DFT results

Within Boltzmann equation in PET-MAD, on a structure that the potential relaxed and DFT didn't, KAuF6 in R-3 (temperature: 300) is found to have an average lattice thermal conductivity at 300 K from the Boltzmann transport equation with a machine-learned potential of 0.91 W m⁻¹ K⁻¹, a κph at 300 K along the most thermally conductive direction, from the BTE using a machine learning potential (MLP) of 1.04 W m⁻¹ K⁻¹, a lowest principal lattice thermal conductivity (LTC) at 300 K from a phonon BTE calculation with a machine learning potential (MLP) of 0.85 W m⁻¹ K⁻¹, a ratio of κL along the most conductive direction to that along the least conductive at 300 K (Boltzmann transport, ML interatomic potential) of 1.23, a directionally averaged lattice thermal conductivity κL of the isotopically pure crystal at 300 K from the phonon BTE with an ML potential of 0.91 W m⁻¹ K⁻¹ and a mode-averaged relative phonon linewidth ⟨Γ/ω⟩ (MLFF + BTE, 300 K) of 5.1 %.

Within Boltzmann equation in PET-MAD, on a structure that the potential relaxed and DFT didn't, BS in I4/m (temperature: 300) is found to have an average lattice thermal conductivity at 300 K from the Boltzmann transport equation with a machine-learned potential of 64.87 W m⁻¹ K⁻¹, a κph at 300 K along the most thermally conductive direction, from the BTE using a machine learning potential (MLP) of 120.42 W m⁻¹ K⁻¹, a lowest principal lattice thermal conductivity (LTC) at 300 K from a phonon BTE calculation with a machine learning potential (MLP) of 37.1 W m⁻¹ K⁻¹, a ratio of κL along the most conductive direction to that along the least conductive at 300 K (Boltzmann transport, ML interatomic potential) of 3.25, a directionally averaged lattice thermal conductivity κL of the isotopically pure crystal at 300 K from the phonon BTE with an ML potential of 70.00 W m⁻¹ K⁻¹ and a mode-averaged relative phonon linewidth ⟨Γ/ω⟩ (MLFF + BTE, 300 K) of 0.3 %.

Within Boltzmann equation in PET-MAD, on a structure that the potential relaxed and DFT didn't, Th2O2SeS in P4/nmm (temperature: 300) is found to have an average lattice thermal conductivity at 300 K from the Boltzmann transport equation with a machine-learned potential of 6.36 W m⁻¹ K⁻¹, a κph at 300 K along the most thermally conductive direction, from the BTE using a machine learning potential (MLP) of 8.40 W m⁻¹ K⁻¹, a lowest principal lattice thermal conductivity (LTC) at 300 K from a phonon BTE calculation with a machine learning potential (MLP) of 2.30 W m⁻¹ K⁻¹, a ratio of κL along the most conductive direction to that along the least conductive at 300 K (Boltzmann transport, ML interatomic potential) of 3.65, a directionally averaged lattice thermal conductivity κL of the isotopically pure crystal at 300 K from the phonon BTE with an ML potential of 6.46 W m⁻¹ K⁻¹ and a mode-averaged relative phonon linewidth ⟨Γ/ω⟩ (MLFF + BTE, 300 K) of 1.1 %.

CoAsS in Pmn21 (temperature: 300) was studied in Boltzmann equation in PET-OMat, on a structure that the potential relaxed and DFT didn't, where its average lattice thermal conductivity at 300 K from the Boltzmann transport equation with a machine-learned potential equals 26.16 W m⁻¹ K⁻¹, its κph at 300 K along the most thermally conductive direction, from the BTE using a machine learning potential (MLP) equals 27.61 W m⁻¹ K⁻¹, its lowest principal lattice thermal conductivity (LTC) at 300 K from a phonon BTE calculation with a machine learning potential (MLP) equals 24.94 W m⁻¹ K⁻¹, its ratio of κL along the most conductive direction to that along the least conductive at 300 K (Boltzmann transport, ML interatomic potential) equals 1.11, its directionally averaged lattice thermal conductivity κL of the isotopically pure crystal at 300 K from the phonon BTE with an ML potential equals 26.27 W m⁻¹ K⁻¹ and its mode-averaged relative phonon linewidth ⟨Γ/ω⟩ (MLFF + BTE, 300 K) equals 0.3 %.